First-principles data

SnHfS$_2$Se$_2$ (P2/m, #10) by r2SCAN+rVV10 -> lowest optical phonon frequency at Γ (imaginary shown as negative) 46.78 cm^-1